Relaxed structures from a DFT study of Be on Si's site at the 90° Shockley partial in Si (Fd-3m)

They can include metastable forms and reference structures, such as a clean host or a free molecule. Learned potentials proposed many of the starting structures, and made any amorphous part.

The defect in the dipole's cell (BeSi575, charge +2), relaxed in r2SCAN:
576
Lattice="18.8433 -18.9121 -0.0004 21.0148 18.9121 -0.0003 0 0 15.3992" pbc="T T T"
Si 16.459 -12.981 0.038
Si 23.08 -12.991 0.048
Si 18.674 -12.198 0.038
Si 25.255 -12.156 0.042
Si 11.931 -9.842 0.026
Si 18.638 -9.836 0
Si 7.474 -6.656 0.048
Si 9.703 -5.788 0.046
Si 30.745 3.393 0.036
Si 30.728 5.805 0.029
Si 32.955 6.673 0.036
Si 26.262 9.044 0.006
Si 21.788 9.846 0.001
Si 28.496 9.858 0.028
Si 15.164 12.173 0.019
Si 21.753 12.21 0.035
Si 17.343 12.997 0.027
Si 23.97 12.994 0.045
Si 21.004 -16.153 0.096
Si 16.568 -15.343 0.072
Si 9.692 -3.373 0.069
Si 31.814 -2.91 0.058
Si 5.066 -2.752 0.105
Si 37.977 -0.391 0.146
Si 35.374 2.767 0.071
Si 8.646 2.896 0.133
Si 4.342 3.565 0.102
Si 17.241 15.35 0.069
Si 23.867 15.356 0.085
Si 19.422 16.158 0.081
Si 2.477 0.4 0.18
Si 35.739 0.414 0.171
Si 4.734 -0.396 0.256
Si 31.462 -0.623 0.373
Si 9.085 0.618 0.535
Si 29.306 -0.487 1.384
Si 11.355 0.628 1.43
Si 15.745 -0.393 1.699
Si 13.146 -3.472 1.828
Si 19.908 -3.534 1.847
Si 26.458 -3.534 1.842
Si 28.663 -2.758 1.785
Si 15.445 -2.739 1.828
Si 22.151 -2.736 1.849
Si 18.01 0.393 1.77
Si 18.294 2.744 1.827
Si 11.774 2.911 1.787
Si 20.533 3.543 1.844
Si 13.987 3.602 1.807
Si 14.049 5.943 1.846
Si 15.295 -9.83 1.926
Si 21.948 -9.838 1.925
Si 28.517 -9.79 1.872
Si 17.525 -9.05 1.92
Si 24.147 -9.026 1.916
Si 17.559 -6.685 1.882
Si 24.174 -6.676 1.883
Si 30.72 -6.749 1.862
Si 32.914 -5.974 1.949
Si 13.082 -5.852 1.88
Si 19.792 -5.898 1.879
Si 26.382 -5.885 1.859
Si 22.563 -0.399 1.857
Si 24.919 0.354 1.904
Si 25.043 2.72 1.881
Si 27.339 3.439 1.863
Si 27.365 5.835 1.895
Si 20.638 5.905 1.877
Si 29.609 6.636 1.945
Si 16.257 6.707 1.869
Si 22.873 6.689 1.889
Si 9.684 6.804 1.865
Si 16.278 9.053 1.904
Si 22.904 9.057 1.921
Si 11.894 9.839 1.867
Si 25.134 9.841 1.929
Si 18.477 9.852 1.915
Si 17.691 -16.14 2.011
Si 19.894 -15.35 2.014
Si 13.102 -13.004 1.964
Si 19.783 -12.991 1.97
Si 15.325 -12.201 1.958
Si 21.984 -12.196 1.966
Si 10.816 -9.021 1.952
Si 10.826 -6.618 1.958
Si 6.319 -5.89 1.979
Si 32.847 -3.647 1.999
Si 6.242 -3.516 2.018
Si 34.991 -2.763 2.001
Si 8.464 -2.651 2.03
Si 31.994 2.672 1.976
Si 5.437 2.766 2.038
Si 34.204 3.538 1.984
Si 7.568 3.66 2.045
Si 7.505 5.993 1.974
Si 29.613 9.038 1.95
Si 18.439 12.209 1.951
Si 25.108 12.214 1.964
Si 20.639 13 1.964
Si 20.529 15.36 2.004
Si 22.731 16.149 2.017
Si 1.406 -0.401 2.101
Si 34.721 -0.408 2.119
Si 39.013 0.41 2.088
Si 32.485 0.342 2.213
Si 5.802 0.418 2.206
Si 8.082 -0.314 2.394
Si 12.373 -0.305 3.423
Be 29.281 0.468 3.418
Si 14.667 0.408 3.599
Si 29.594 -3.664 3.735
Si 12.022 -2.647 3.745
Si 19.09 -0.401 3.697
Si 21.35 0.399 3.71
Si 28.503 2.569 3.75
Si 14.998 2.753 3.724
Si 10.772 3.76 3.736
Si 25.224 -9.818 3.846
Si 20.842 -9.062 3.845
Si 14.171 -9.042 3.847
Si 27.422 -9.037 3.797
Si 14.196 -6.662 3.81
Si 20.867 -6.706 3.81
Si 27.42 -6.712 3.787
Si 29.628 -5.987 3.775
Si 16.448 -5.9 3.801
Si 23.077 -5.918 3.806
Si 23.16 -3.572 3.781
Si 16.548 -3.536 3.759
Si 18.809 -2.752 3.763
Si 25.372 -2.822 3.787
Si 21.624 2.752 3.766
Si 17.222 3.538 3.751
Si 23.89 3.532 3.774
Si 17.326 5.897 3.79
Si 23.983 5.899 3.809
Si 10.777 6.065 3.779
Si 19.542 6.695 3.802
Si 26.236 6.665 3.806
Si 12.994 6.751 3.773
Si 26.261 9.05 3.848
Si 12.993 9.075 3.79
Si 19.573 9.057 3.837
Si 15.194 9.842 3.831
Si 21.789 9.845 3.848
Si 21.005 -16.153 3.947
Si 16.552 -15.351 3.928
Si 16.449 -12.99 3.891
Si 23.08 -12.991 3.898
Si 18.665 -12.208 3.889
Si 25.255 -12.155 3.892
Si 11.934 -9.838 3.876
Si 18.628 -9.847 3.851
Si 7.475 -6.658 3.898
Si 9.704 -5.789 3.895
Si 9.694 -3.374 3.919
Si 31.745 -2.826 3.904
Si 25.872 -0.543 3.946
Si 35.352 2.761 3.933
Si 30.786 3.415 3.879
Si 30.74 5.825 3.874
Si 32.967 6.68 3.886
Si 28.497 9.855 3.876
Si 15.16 12.178 3.872
Si 21.754 12.208 3.884
Si 17.339 13.001 3.88
Si 23.971 12.993 3.893
Si 17.233 15.355 3.924
Si 23.868 15.356 3.935
Si 19.414 16.161 3.935
Si 5.067 -2.752 3.955
Si 37.942 -0.392 4.023
Si 2.478 0.4 4.034
Si 8.647 2.895 3.983
Si 4.343 3.565 3.952
Si 31.269 -0.532 4.051
Si 4.735 -0.396 4.107
Si 35.685 0.406 4.069
Si 9.089 0.618 4.385
Si 28.126 -0.483 5.112
Si 11.36 0.628 5.279
Si 15.744 -0.394 5.549
Si 28.545 -2.789 5.609
Si 18.008 0.392 5.617
Si 11.777 2.911 5.636
Si 27.306 3.442 5.641
Si 28.516 -9.792 5.72
Si 30.719 -6.762 5.696
Si 17.547 -6.695 5.734
Si 24.142 -6.713 5.739
Si 26.352 -5.969 5.726
Si 13.081 -5.855 5.731
Si 19.777 -5.91 5.73
Si 26.391 -3.647 5.708
Si 13.145 -3.474 5.678
Si 19.879 -3.548 5.699
Si 22.108 -2.752 5.7
Si 15.444 -2.741 5.678
Si 22.348 -0.399 5.661
Si 24.581 0.383 5.669
Si 18.291 2.743 5.675
Si 24.987 2.726 5.692
Si 20.528 3.543 5.689
Si 13.99 3.601 5.655
Si 27.346 5.837 5.716
Si 14.051 5.942 5.694
Si 20.638 5.905 5.724
Si 16.259 6.705 5.716
Si 22.871 6.692 5.733
Si 9.684 6.803 5.714
Si 11.895 9.83 5.709
Si 13.084 -13.017 5.82
Si 19.777 -12.998 5.82
Si 15.311 -12.212 5.811
Si 21.978 -12.208 5.817
Si 21.935 -9.854 5.776
Si 15.286 -9.84 5.778
Si 17.517 -9.06 5.771
Si 24.132 -9.053 5.77
Si 10.812 -9.027 5.803
Si 10.824 -6.622 5.809
Si 6.32 -5.89 5.828
Si 32.896 -5.947 5.785
Si 32.816 -3.606 5.831
Si 34.964 -2.752 5.846
Si 31.944 2.672 5.844
Si 34.174 3.523 5.849
Si 7.506 5.992 5.824
Si 29.599 6.622 5.793
Si 29.609 9.029 5.801
Si 16.279 9.051 5.751
Si 22.903 9.058 5.768
Si 25.134 9.841 5.775
Si 18.478 9.852 5.763
Si 18.438 12.21 5.8
Si 25.109 12.214 5.812
Si 20.639 12.998 5.812
Si 17.688 -16.145 5.86
Si 19.89 -15.356 5.863
Si 6.245 -3.517 5.867
Si 8.466 -2.651 5.879
Si 39.013 0.407 5.94
Si 5.439 2.765 5.888
Si 7.57 3.659 5.895
Si 20.527 15.357 5.852
Si 22.73 16.147 5.866
Si 1.407 -0.404 5.952
Si 34.512 -0.419 5.956
Si 32.165 0.305 6.061
Si 5.806 0.418 6.055
Si 8.086 -0.314 6.244
Si 12.375 -0.305 7.274
Si 27.782 0.357 7.307
Si 29.596 -3.684 7.539
Si 14.669 0.408 7.452
Si 27.421 -6.742 7.647
Si 29.621 -6.003 7.596
Si 16.539 -3.54 7.613
Si 23.167 -3.547 7.632
Si 18.796 -2.755 7.62
Si 25.377 -2.758 7.613
Si 12.023 -2.647 7.595
Si 19.056 -0.401 7.566
Si 25.57 -0.397 7.609
Si 21.299 0.406 7.59
Si 28.348 2.664 7.607
Si 14.999 2.753 7.575
Si 21.611 2.756 7.617
Si 17.223 3.536 7.601
Si 23.877 3.539 7.616
Si 10.776 3.759 7.586
Si 17.327 5.895 7.638
Si 10.778 6.065 7.628
Si 26.232 6.663 7.649
Si 12.996 6.75 7.621
Si 12.994 9.074 7.636
Si 16.445 -12.993 7.741
Si 23.078 -12.996 7.749
Si 18.662 -12.209 7.738
Si 25.254 -12.163 7.743
Si 11.922 -9.853 7.727
Si 18.626 -9.847 7.701
Si 25.221 -9.829 7.699
Si 14.16 -9.052 7.698
Si 20.841 -9.059 7.696
Si 27.422 -9.058 7.654
Si 7.475 -6.659 7.747
Si 14.189 -6.67 7.661
Si 20.865 -6.699 7.662
Si 16.441 -5.905 7.654
Si 23.077 -5.902 7.658
Si 9.704 -5.79 7.745
Si 30.703 3.369 7.742
Si 30.705 5.788 7.733
Si 23.977 5.904 7.657
Si 19.542 6.694 7.651
Si 32.938 6.659 7.739
Si 26.259 9.048 7.693
Si 19.573 9.056 7.685
Si 15.193 9.849 7.672
Si 21.789 9.844 7.696
Si 28.495 9.854 7.725
Si 15.152 12.188 7.705
Si 21.755 12.208 7.732
Si 17.334 13.006 7.725
Si 23.972 12.992 7.741
Si 21.004 -16.156 7.796
Si 16.548 -15.355 7.776
Si 9.694 -3.374 7.768
Si 31.743 -2.864 7.779
Si 5.068 -2.753 7.803
Si 37.896 -0.398 7.842
Si 35.346 2.757 7.779
Si 8.65 2.895 7.832
Si 4.342 3.562 7.802
Si 17.222 15.362 7.766
Si 23.869 15.354 7.782
Si 19.407 16.16 7.777
Si 2.483 0.398 7.88
Si 35.613 0.391 7.872
Si 4.739 -0.397 7.955
Si 31.257 -0.587 8.118
Si 9.094 0.617 8.235
Si 28.994 -0.61 9.034
Si 11.364 0.628 9.131
Si 15.736 -0.393 9.409
Si 30.719 -6.756 9.535
Si 26.412 -3.591 9.531
Si 13.143 -3.474 9.53
Si 28.619 -2.885 9.472
Si 15.441 -2.741 9.532
Si 22.346 -0.388 9.528
Si 17.994 0.395 9.487
Si 24.574 0.419 9.537
Si 18.288 2.745 9.529
Si 11.779 2.911 9.487
Si 20.525 3.546 9.545
Si 27.255 3.501 9.54
Si 13.993 3.602 9.508
Si 14.052 5.944 9.545
Si 15.286 -9.839 9.627
Si 21.939 -9.848 9.625
Si 28.519 -9.801 9.575
Si 17.516 -9.058 9.621
Si 24.136 -9.043 9.617
Si 17.547 -6.693 9.585
Si 24.154 -6.699 9.584
Si 32.907 -5.97 9.639
Si 13.079 -5.855 9.582
Si 19.777 -5.906 9.582
Si 26.358 -5.928 9.56
Si 19.881 -3.545 9.552
Si 22.111 -2.743 9.553
Si 24.955 2.758 9.557
Si 20.635 5.908 9.577
Si 27.33 5.875 9.586
Si 29.592 6.63 9.649
Si 16.261 6.705 9.564
Si 22.869 6.694 9.586
Si 9.687 6.796 9.566
Si 16.279 9.052 9.593
Si 22.902 9.059 9.619
Si 11.895 9.833 9.553
Si 25.133 9.84 9.624
Si 18.479 9.851 9.612
Si 18.437 12.209 9.644
Si 17.688 -16.145 9.706
Si 19.891 -15.355 9.711
Si 13.084 -13.016 9.667
Si 19.778 -12.997 9.669
Si 15.311 -12.211 9.659
Si 21.979 -12.205 9.666
Si 10.81 -9.025 9.654
Si 10.823 -6.621 9.659
Si 6.32 -5.891 9.677
Si 32.836 -3.639 9.688
Si 6.245 -3.518 9.716
Si 34.972 -2.756 9.701
Si 8.466 -2.651 9.729
Si 31.946 2.665 9.693
Si 5.439 2.764 9.737
Si 34.172 3.524 9.692
Si 7.57 3.658 9.744
Si 7.506 5.989 9.675
Si 29.607 9.034 9.652
Si 25.109 12.213 9.661
Si 20.639 12.997 9.659
Si 20.527 15.357 9.696
Si 22.73 16.145 9.71
Si 1.395 -0.406 9.785
Si 34.587 -0.41 9.844
Si 38.994 0.403 9.761
Si 5.808 0.417 9.903
Si 32.298 0.32 9.986
Si 8.087 -0.315 10.092
Si 12.377 -0.304 11.131
Si 28.035 0.326 11.079
Si 14.672 0.409 11.315
Si 29.64 -3.731 11.418
Si 12.023 -2.646 11.447
Si 19.067 -0.398 11.428
Si 25.749 -0.393 11.366
Si 28.395 2.662 11.436
Si 15.001 2.755 11.429
Si 10.774 3.758 11.437
Si 25.222 -9.825 11.547
Si 20.848 -9.05 11.545
Si 14.164 -9.047 11.548
Si 27.419 -9.046 11.498
Si 14.192 -6.666 11.512
Si 20.878 -6.689 11.51
Si 27.42 -6.726 11.486
Si 29.636 -6.035 11.461
Si 16.444 -5.902 11.505
Si 23.092 -5.888 11.503
Si 16.544 -3.537 11.466
Si 23.196 -3.529 11.474
Si 18.802 -2.752 11.474
Si 25.416 -2.738 11.451
Si 21.312 0.41 11.46
Si 21.608 2.762 11.476
Si 17.226 3.538 11.458
Si 23.867 3.553 11.487
Si 17.327 5.898 11.491
Si 23.972 5.915 11.516
Si 10.778 6.062 11.481
Si 19.545 6.692 11.507
Si 26.223 6.686 11.515
Si 12.994 6.756 11.471
Si 12.992 9.081 11.487
Si 19.573 9.054 11.536
Si 15.198 9.834 11.522
Si 21.005 -16.155 11.642
Si 16.556 -15.348 11.622
Si 16.451 -12.986 11.588
Si 23.079 -12.994 11.597
Si 18.668 -12.203 11.587
Si 25.254 -12.16 11.592
Si 11.926 -9.847 11.576
Si 18.632 -9.84 11.55
Si 7.475 -6.655 11.598
Si 9.704 -5.788 11.596
Si 9.694 -3.372 11.619
Si 31.776 -2.885 11.633
Si 35.355 2.762 11.625
Si 30.727 3.388 11.589
Si 4.343 3.563 11.65
Si 30.716 5.802 11.582
Si 32.947 6.668 11.588
Si 26.255 9.063 11.551
Si 21.791 9.84 11.55
Si 28.494 9.859 11.578
Si 15.165 12.167 11.555
Si 21.754 12.205 11.582
Si 17.341 13 11.574
Si 23.971 12.989 11.592
Si 17.238 15.355 11.613
Si 23.867 15.352 11.631
Si 19.419 16.158 11.626
Si 5.066 -2.754 11.651
Si 37.944 -0.394 11.698
Si 2.477 0.397 11.717
Si 35.691 0.405 11.734
Si 8.648 2.895 11.683
Si 4.734 -0.398 11.798
Si 31.33 -0.604 11.993
Si 9.088 0.617 12.086
Si 29.074 -0.597 12.929
Si 11.356 0.628 12.982
Si 28.652 -2.873 13.323
Si 15.753 -0.393 13.269
Si 24.717 0.404 13.342
Si 11.776 2.91 13.338
Si 28.516 -9.792 13.423
Si 30.726 -6.761 13.407
Si 17.557 -6.687 13.433
Si 24.165 -6.688 13.432
Si 13.082 -5.852 13.432
Si 19.79 -5.898 13.43
Si 26.37 -5.915 13.407
Si 26.44 -3.576 13.377
Si 13.146 -3.472 13.381
Si 19.903 -3.536 13.399
Si 15.445 -2.739 13.384
Si 22.14 -2.733 13.397
Si 22.446 -0.384 13.358
Si 18.022 0.393 13.355
Si 18.295 2.745 13.386
Si 24.991 2.753 13.399
Si 20.534 3.54 13.411
Si 27.285 3.494 13.375
Si 13.988 3.606 13.357
Si 14.049 5.948 13.395
Si 20.639 5.904 13.434
Si 27.344 5.87 13.428
Si 16.258 6.707 13.417
Si 9.684 6.803 13.415
Si 16.278 9.053 13.45
Si 11.896 9.831 13.414
Si 13.094 -13.007 13.515
Si 19.783 -12.991 13.518
Si 15.32 -12.204 13.508
Si 21.983 -12.199 13.515
Si 15.293 -9.833 13.476
Si 21.944 -9.841 13.474
Si 17.524 -9.052 13.47
Si 10.814 -9.021 13.503
Si 24.141 -9.035 13.466
Si 10.825 -6.618 13.509
Si 32.921 -5.993 13.485
Si 6.318 -5.889 13.528
Si 32.872 -3.669 13.529
Si 34.996 -2.761 13.547
Si 31.969 2.672 13.539
Si 34.189 3.534 13.539
Si 7.505 5.991 13.524
Si 29.6 6.636 13.498
Si 22.874 6.687 13.452
Si 29.611 9.038 13.502
Si 22.903 9.055 13.477
Si 25.133 9.84 13.485
Si 18.479 9.851 13.462
Si 18.439 12.207 13.496
Si 25.107 12.213 13.517
Si 20.641 12.997 13.51
Si 20.53 15.356 13.548
Si 17.697 -16.14 13.553
Si 19.897 -15.35 13.559
Si 6.242 -3.516 13.566
Si 8.463 -2.651 13.579
Si 1.417 -0.403 13.638
Si 39.031 0.411 13.615
Si 5.436 2.765 13.587
Si 7.568 3.659 13.594
Si 22.733 16.146 13.562
Si 34.652 -0.408 13.68
Si 32.39 0.334 13.814
Si 5.798 0.417 13.752
Si 8.08 -0.314 13.942
Si 12.369 -0.305 14.976
Si 28.129 0.328 14.967
Si 25.842 -0.393 15.237
Si 14.661 0.41 15.155
Si 27.421 -9.036 15.349
Si 27.424 -6.712 15.338
Si 29.635 -6.005 15.323
Si 29.646 -3.688 15.291
Si 16.554 -3.533 15.313
Si 23.216 -3.521 15.322
Si 18.818 -2.749 15.32
Si 25.44 -2.729 15.301
Si 12.02 -2.647 15.295
Si 19.137 -0.4 15.283
Si 21.427 0.39 15.325
Si 21.642 2.748 15.332
Si 28.418 2.671 15.282
Si 14.996 2.755 15.276
Si 17.22 3.541 15.306
Si 10.772 3.76 15.286
Si 17.324 5.9 15.341
Si 10.776 6.065 15.329
Si 12.993 6.755 15.325
Si 12.992 9.08 15.344
Si 25.225 -9.819 15.396
Si 14.169 -9.043 15.397
Si 20.853 -9.045 15.394
Si 14.197 -6.662 15.36
Si 20.887 -6.684 15.359
Si 16.45 -5.898 15.352
Si 23.102 -5.88 15.352
Si 23.91 3.513 15.353
Si 23.991 5.886 15.373
Si 19.541 6.696 15.355
Si 26.242 6.656 15.373
Si 19.572 9.058 15.387
Si 15.196 9.839 15.379
